Computed values

| Formula | Case | Theory | Remark | Initial-state O 1s binding-energy shift (relative to its element's mean in the defect-free film) [eV] | Initial-state O 1s binding-energy shift (relative to the same atom without the defect) [eV] |
|---|---|---|---|---|---|
| amorphous InGaZnO4 | O atom (of a hydroxyl; neighbours Zn at 1.94 Å (which has 4 O), Ga at 1.94 Å (5 O); H at 0.994 Å; 0.99 Å from the defect) at interstitial H (charge -1; as a hydroxyl; nearest metals Zn at 2.4 Å, Ga at 2.5 Å, Ga at 2.7 Å, Zn at 2.9 Å and Zn at 2.9 Å) | r2SCAN meta-GGA | not checked against measurements; a learned potential made the glass; it may ionize in a larger cell; metals trap two of the electrons, and in HSE06 such forms are almost never as stable as charge +1; without the cell's charged background, about 0.2 eV higher per unit of positive charge; with the core hole its sign may differ | 0.31 | 0.09 |